An O atom (bonded to 1 In and 2 Ga; 3.64 Å from the defect) at interstitial H (charge +1; as a hydroxyl; nearest metals Ga at 2.4 Å, In at 2.6 Å, In at 2.7 Å, In at 3.0 Å and Ga at 3.1 Å) in amorphous In-Ga oxide (In:Ga = 1:2) was studied in DFT-r2SCAN (remark: not checked against measurements; a learned potential made the glass; without the cell's charged background, about 0.2 eV higher per unit of positive charge; with the core hole its sign may differ), where its O 1s binding energy shift in the initial-state approximation, relative to the O mean in the pristine film equals 0.58 eV and its defect-induced initial-state shift in the O 1s binding energy of the same atom equals 0.21 eV.